Simulation summary

## tetragonal CNNbTa (space group P4/mmm), +4.5% uniaxial deformation along [001]
r²SCAN results
lattice constant a: 3.115 Å
lattice constant c: 4.648 Å
density: 11.04 g/cm³
mean distance to the nearest neighbour: 2.202 Å
shortest distance from Nb to its first shell of neighbours: 2.202 Å
longest distance from Nb to its first shell of neighbours: 2.324 Å

## monoclinic GeMgO3 (space group C2/m)
GGA-PBEsol results
lattice constant a: 11.04 Å
lattice constant b: 2.949 Å
lattice constant c: 6.456 Å
density: 4.747 g/cm³
mean distance to the nearest neighbour: 1.869 Å
β of the conventional cell: 105.3 °
observed: GeMgO3 (ilmenite, R-3): density = 4.97 g/cm³

## orthorhombic AgLa4MnO8 (space group Cmmm)
PBE+U results
lattice constant a: 5.707 Å
lattice constant b: 12.76 Å
lattice constant c: 5.795 Å

## trigonal ordered ZnS0.875Se0.125 (space group P3m1), biaxial ε∥ = +0.75%, (0001) plane
GGA-PBE results
lattice constant a: 3.900 Å
lattice constant c: 25.21 Å
density: 4.133 g/cm³
mean distance to the nearest neighbour: 2.365 Å
shortest distance from Zn to its first shell of neighbours: 2.350 Å
longest distance from Zn to its first shell of neighbours: 2.476 Å